At the DFT (PBE) level, the monoclinic AlAu(010) surface (space group P2_1/m) (7.0 Å slab) shows an average distance from each atom to its closest neighbor of 2.551 Å, a z_max − z_min of the slab's atomic positions of 5.023 Å and a minimum atomic pair distance r_min of 2.529 Å.
According to DFT (PBE), the (11-20) surface of Al4P2AsSb (space group R3m) (8.1 Å film) has an average distance from each atom to its closest neighbor of 2.421 Å, a z_max − z_min of the slab's atomic positions of 7.396 Å and a minimum atomic pair distance r_min of 2.334 Å.
At the PBE+D3(BJ) level, a sheet of monoclinic Sb4As3Br3 (space group C2/m) (2 ML) shows an average distance from each atom to its closest neighbor of 2.806 Å, a thickness t measured between outermost atomic centres of 16.59 Å and an average interlayer spacing of 9.456 Å.
At the DFT (PBEsol) level, the alpha-germanium telluride(11-20) surface (space group R3m) (22.9 Å slab) shows an average distance from each atom to its closest neighbor of 2.773 Å, a z_max − z_min of the slab's atomic positions of 20.86 Å and a minimum atomic pair distance r_min of 2.739 Å.
According to DFT (PBE), the orthorhombic MoGeSi(100) surface (space group Pmn2_1) (6.8 Å slab) has an average distance from each atom to its closest neighbor of 2.519 Å, a z_max − z_min of the slab's atomic positions of 5.355 Å and a minimum atomic pair distance r_min of 2.461 Å.
According to rev-vdW-DF2, a sheet of rhombohedral HfSnO3 (space group R-3) (2 ML) has an average distance from each atom to its closest neighbor of 2.102 Å, a thickness t measured between outermost atomic centres of 11.31 Å and an average interlayer spacing of 6.886 Å.
At the r2SCAN meta-GGA level, the half-Heusler NiScSb(110) surface (space group F-43m) (10.7 Å slab) shows an average distance from each atom to its closest neighbor of 2.552 Å, a z_max − z_min of the slab's atomic positions of 8.873 Å and a minimum atomic pair distance r_min of 2.423 Å.
At the r2SCAN+D3(BJ) level, a sheet of 1T-tantalum disulfide (4 ML) shows an average distance from each atom to its closest neighbor of 2.466 Å, a thickness t measured between outermost atomic centres of 20.84 Å and an average interlayer spacing of 5.933 Å.
At the DFT (PBEsol) level, a sheet of V2Zr2S3Se5 shows an average distance from each atom to its closest neighbor of 2.476 Å, a thickness t measured between outermost atomic centres of 3.309 Å, a length of lattice vector a of 3.462 Å, a lattice parameter b of 12.03 Å and a Zr–neighbour distance averaged over the 6 closest atoms of 2.580 Å.
At the DFT (PBEsol) level, the hexagonal molybdenum phosphide(11-20) surface (4.8 Å slab) shows an average distance from each atom to its closest neighbor of 2.393 Å, a z_max − z_min of the slab's atomic positions of 3.676 Å and a minimum atomic pair distance r_min of 2.332 Å.
At the DFT (PBEsol) level, the polar orthorhombic zirconia(100) surface (7.9 Å slab) shows an average distance from each atom to its closest neighbor of 2.021 Å, a z_max − z_min of the slab's atomic positions of 7.170 Å and a minimum atomic pair distance r_min of 2.015 Å.
At the DFT (PBE) level, the (111) surface of Ni3In (space group Pm-3m) (6.5 Å film) shows an average distance from each atom to its closest neighbor of 2.551 Å, a z_max − z_min of the slab's atomic positions of 4.789 Å and a minimum atomic pair distance r_min of 2.518 Å.
According to DFT (PBEsol), a (11-20) film of molybdenum diboride (thickness ≈ 11 Å, Nb substituted for the outermost Mo) has an average distance from each atom to its closest neighbor of 1.940 Å, a thickness t measured between outermost atomic centres of 9.127 Å and a substituent–host NN distance in the slab of 2.341 Å.
At the DFT (PBE) level, the (001) surface of Ga2Al2SiO8 (space group C2/m) (15.0 Å film) shows an average distance from each atom to its closest neighbor of 1.815 Å, a z_max − z_min of the slab's atomic positions of 14.41 Å and a minimum atomic pair distance r_min of 1.750 Å.
According to DFT (PBE), the monoclinic aluminum tantalate(001) surface (space group C2/m) (18.6 Å slab) has an average distance from each atom to its closest neighbor of 1.876 Å, a z_max − z_min of the slab's atomic positions of 17.03 Å and a minimum atomic pair distance r_min of 1.806 Å.
According to DFT (PBEsol), the M'-type yttrium tantalate(010) surface (5.4 Å slab) has an average distance from each atom to its closest neighbor of 1.942 Å, a z_max − z_min of the slab's atomic positions of 4.515 Å and a minimum atomic pair distance r_min of 1.837 Å.
According to DFT (PBE), the zinc-blende cobalt mononitride(110) surface (9.0 Å slab) has an average distance from each atom to its closest neighbor of 1.802 Å, a z_max − z_min of the slab's atomic positions of 7.622 Å and a minimum atomic pair distance r_min of 1.746 Å.
According to DFT (PBE), the corundum-type indium oxide(0001) surface (space group R-3c) (9.8 Å slab) has an average distance from each atom to its closest neighbor of 2.097 Å, a z_max − z_min of the slab's atomic positions of 7.564 Å and a minimum atomic pair distance r_min of 2.004 Å.
According to DFT (PBEsol), the (100) surface of Sr2FeO3Cl (space group P4/nmm) (9.7 Å film) (remark: not the ground state) has an average distance from each atom to its closest neighbor of 2.230 Å, a z_max − z_min of the slab's atomic positions of 8.165 Å and a minimum atomic pair distance r_min of 1.836 Å.
At the DFT (PBE) level, the monoclinic W2Ti(100) surface (space group C2/m) (15.7 Å slab) shows an average distance from each atom to its closest neighbor of 2.681 Å, a z_max − z_min of the slab's atomic positions of 14.36 Å and a minimum atomic pair distance r_min of 2.513 Å.
At the DFT (PBEsol) level, the orthorhombic PtHfSi(110) surface (space group Pnma) (6.7 Å slab) shows an average distance from each atom to its closest neighbor of 2.475 Å, a z_max − z_min of the slab's atomic positions of 5.917 Å and a minimum atomic pair distance r_min of 2.324 Å.
According to DFT-LDA, a (11-20) film of barium disilicide (thickness ≈ 10 Å, Sc substituted for the outermost Ba) has an average distance from each atom to its closest neighbor of 2.658 Å, a thickness t measured between outermost atomic centres of 8.334 Å and a substituent–host NN distance in the slab of 3.136 Å.
According to r2SCAN meta-GGA, the cotunnite-type barium chloride(001) surface (9.4 Å slab) has an average distance from each atom to its closest neighbor of 3.057 Å and a minimum atomic pair distance r_min of 3.025 Å.
According to DFT (PBEsol), a sheet of W2Zr2S6TeSe has an average distance from each atom to its closest neighbor of 2.473 Å, a thickness t measured between outermost atomic centres of 3.525 Å, a length of lattice vector a of 6.721 Å, a lattice parameter b of 11.84 Å, a Se–neighbour distance averaged over the 3 closest atoms of 2.606 Å and a Te–neighbour distance averaged over the 3 closest atoms of 2.801 Å.
At the DFT (PBE) level, the orthorhombic VTiW2O8(010) surface (space group Cmmm) (6.9 Å slab) (remark: doubtful) shows an average distance from each atom to its closest neighbor of 1.910 Å, a z_max − z_min of the slab's atomic positions of 6.866 Å and a minimum atomic pair distance r_min of 1.802 Å.
According to DFT (PBEsol), the tetragonal Si2CGe(100) surface (space group P-4m2) (12.2 Å slab) has an average distance from each atom to its closest neighbor of 2.058 Å, a z_max − z_min of the slab's atomic positions of 12.06 Å and a minimum atomic pair distance r_min of 1.836 Å.
At the DFT (PBEsol) level, the α-quartz silica(0001) surface (7.3 Å slab) shows an average distance from each atom to its closest neighbor of 1.588 Å, a z_max − z_min of the slab's atomic positions of 6.443 Å and a minimum atomic pair distance r_min of 1.524 Å.
According to DFT (PBE), the hexagonal tantalum carbide(11-20) surface (space group P6_3/mmc) (3.7 Å slab) has an average distance from each atom to its closest neighbor of 2.043 Å, a z_max − z_min of the slab's atomic positions of 1.909 Å and a minimum atomic pair distance r_min of 2.043 Å.
According to rVV10, a sheet of monoclinic Ge4NF4Cl (space group Cm) (1 monolayer) has an average distance from each atom to its closest neighbor of 1.999 Å, a thickness t measured between outermost atomic centres of 3.731 Å, a length of lattice vector a of 4.912 Å and a lattice parameter b of 8.179 Å.
At the DFT (PBE) level, the monoclinic TiGeSi(001) surface (space group C2/c) (10.9 Å slab) shows an average distance from each atom to its closest neighbor of 2.567 Å, a z_max − z_min of the slab's atomic positions of 9.152 Å and a minimum atomic pair distance r_min of 2.477 Å.
According to DFT (PBE), the β-germanium nitride(0001) surface (space group P6_3/m) (6.2 Å slab) has an average distance from each atom to its closest neighbor of 1.797 Å, a z_max − z_min of the slab's atomic positions of 5.287 Å and a minimum atomic pair distance r_min of 1.744 Å.
At the DFT (PBEsol) level, the tetragonal AlGaScN3(110) surface (space group I4mm) (6.5 Å slab) shows an average distance from each atom to its closest neighbor of 2.029 Å, a z_max − z_min of the slab's atomic positions of 4.444 Å and a minimum atomic pair distance r_min of 1.959 Å.